First-principles data

alpha-aluminium oxide (space group R3̄c, #167), (Y_Al–Mg_Al) defect complex, charge +1, spin 1, about C1 symmetry, nucleus: O with 4 Al at 1.88 to 2.05 Å, 2.44 Å from the atom with the most spin by DFT-HSE06 => smallest-magnitude principal value of the ¹⁷O hyperfine tensor 3.09 MHz, principal component of A(¹⁷O) with the second-largest magnitude 3.18 MHz, ¹⁷O HFC principal value A_ii (greatest in magnitude) -41.4 MHz, core-polarization contribution to the ¹⁷O isotropic hyperfine coupling constant 12.4 MHz
polar orthorhombic hafnium dioxide (space group Pca2₁, #29), (Oᵢ–Ti_Hf) defect complex, charge +1, spin 1/2, about C1 symmetry, nucleus: O with 1 O at 1.31 Å, 1 Ti at 2.16 Å and 1 Hf at 2.22 Å, part of the defect and with the most spin by DFT-HSE06 (remark: this charge is never the stable one; the electron may be partly the host's own) => smallest-magnitude principal value of the ¹⁷O hyperfine tensor 43.0 MHz, principal component of A(¹⁷O) with the second-largest magnitude 48.0 MHz, ¹⁷O HFC principal value A_ii (greatest in magnitude) -224 MHz, core-polarization contribution to the ¹⁷O isotropic hyperfine coupling constant 75.8 MHz